Computed values

Q: What does RPBE give for neutral V_{N} (site 1 of 2) in orthorhombic Ti₄CN₃ in Cmmm, orthorhombic (supercell of 32 atoms)?
A: The average DOS within approximately ±0.4 eV of the Fermi level is 0.365 states/eV per atom.

Task: estimate the PBEsol result for neutral Cᵢ in A7 elemental antimony (32-site supercell, all Δμ = 0 relative to the elemental phases).
Answer: formation energy E_f 3.68 eV

Q: What does PBE give for a (112̄0)-oriented surface of trigonal AgCuZn₃ in P3m1, trigonal (6.4 Å thick film) (remark: doubtful)?
A: The average DOS within approximately ±0.2 eV of the Fermi level is 0.477 states/eV per atom.

Q: What does r2SCAN give for a (110)-oriented surface of zinc-blende aluminium arsenide (8.0 Å thick film)?
A: The ionization energy is 5.66 eV.
Experiment gives AlAs (F-43m) an ionisation energy of 6 eV.

Task: estimate the r²SCAN+rVV10 result for a (100)-oriented surface of tetragonal ZrRuNiSi₂ in I4̄m2, tetragonal (7.7 Å thick film).
Answer: work function 4.61 eV

Task: estimate the PBE+D3(BJ) result for a sheet of monoclinic Mg₂CaCl₆ in C2/m, monoclinic (2-layer-thick film).
Answer: theoretical energy band gap 5.41 eV

Q: What does PET-OMat-S (machine-learned potential) give for monoclinic CsK₃Ag₂Bi₂ in Pm, monoclinic?
A: The formation enthalpy is -0.32 eV atom⁻¹.

Q: What does PBEsol give for a (001)-oriented surface of monoclinic PdP₂ (palladium diphosphide) in C2/c, monoclinic (12.4 Å thick film)?
A: The work function is 5.05 eV.

Q: What does SCAN give for B_{C} in trigonal TaNbCN in P3m1, trigonal (sublattice concentration 1/9)?
A: The average DOS within approximately ±0.4 eV of the Fermi level is 0.371 states/eV per atom.

Q: What does revPBE give for Ta_{Ti} in anatase titanium(IV) oxide (sublattice concentration 1/10) (remark: doubtful: it includes the strain energy of another functional's geometry)?
A: The ΔE_sub is 0.68 eV.

Task: estimate the WC result for a (010) film of Sn2GeSi (about 8 Å thick (on the ordered crystal's own axes)) (remark: doubtful).
Answer: average DOS within approximately ±0.2 eV of the Fermi level 0.499 states/eV per atom

Q: What does HSE06@PBE give for a (100)-oriented surface of tetragonal SiO₂ (silicon(IV) oxide) in I4₁/amd, tetragonal (5.3 Å thick film)?
A: The theoretical energy band gap is 6.04 eV.
In experiments on bulk SiO2 (amorphous, fused silica), the band gap is 9.0 eV (298 K).

Task: estimate the PBE result for neutral V_{O} (site 4 of 6) in rhombohedral Zn₃InAlO₆ in R3m, rhombohedral (33-site supercell, all Δμ = 0 relative to the elemental phases) (remark: doubtful: it includes the strain energy of another functional's geometry).
Answer: formation energy E_f 6.06 eV

Q: What does r2SCAN give for ZnHg8S3Te6 in P31m?
A: The atomic volume is 31.5 Å3/atom.

Q: What does PBE give for Sb_{Mo} (next to 6 Se) in hexagonal MoSeTe in P6̄m2, hexagonal (sublattice concentration 1/8) (remark: doubtful: it includes the strain energy of another functional's geometry)?
A: The ΔE_sub is 3.27 eV.

Task: estimate the HSE06@PBE result for a (112̄0)-oriented surface of trigonal LuYO₃ in P3m1, trigonal (5.4 Å thick film).
Answer: electron affinity (EA) 1.51 eV